| compound | symmetry | case | method | remark | result |
|---|---|---|---|---|---|
| Ni2Se3S | No. 12 | - | rVV10 | - | minimum optical phonon frequency ω_min at the Γ point (imaginary modes negative) 62.57 1/cm |
| indium gallium telluride InGaTe2 | No. 164 | nanosheet, 1L | rVV10 | doubtful | E_vac − E_VBM 5.53 eV |
| Na3Ba3AsSb2 | No. 189 | - | optB86b-vdW | doubtful: it includes the strain energy of another functional's geometry | formation energy -0.90 eV per atom |
| Nb2V2CN3 | P3m1 | neutral C vacancy, 32-atom cell | DFT (PBEsol) | - | DOS within ~0.4 eV of E_F 0.451 states/eV per atom |